Simulation summary

Formula; Space group; System; Theory; Remark; Result
tetragonal Nb3Ge2; P4/mbm, No. 127; (100) facet, thickness t = 13.6 Å; DFT (LDA); -; E_vac − EF 4.5 eV
tetragonal W2CoPt; I4/mmm, No. 139; (100) facet, thickness t = 3.8 Å; r2SCAN+rVV10; -; DOS within ~0.2 eV of EF 0.989 states/eV per atom
orthorhombic MnIrCoSi; Imm2, No. 44; -; DFT-HSE06; -; "DOS within ~0.4 eV of EF 0.188 states/eV per atom; spin polarization near the Fermi level 66.91 %; max. atomic spin moment ms 3.761 μ_B"
hexagonal Sc3Zr3FeBi2; P-62m, No. 189; neutral V_Sc, 27-atom supercell, referenced to the pure elements; r2SCAN+SOC; doubtful: it includes the strain energy of another functional's geometry; defect formation enthalpy ΔHf 1.7 eV
rhombohedral Co5NiCu; R3m, No. 160; (11-20) facet, thickness t = 4.9 Å; DFT-PBEsol; -; specific surface energy 2.7 J/m^2
tetragonal Pt3Ni; I4/mmm, No. 139; (100) facet, thickness t = 3.8 Å; DFT-HSE06; doubtful: the cells may be in different spin or electronic states, so their differences needn't come from the stated change; net spin moment 0.5 μB per atom
monoclinic SnGeSb3O10; C2, No. 5; -; DFT-r2SCAN; -; volume per atom 13 Å³ per atom
rhombohedral Ag2Cu7; R-3, No. 148; Au_Cu (next to 6 Ag and 6 Cu), site fraction 1/28; DFT (LDA); -; DOS within ~0.4 eV of EF 0.289 states/eV per atom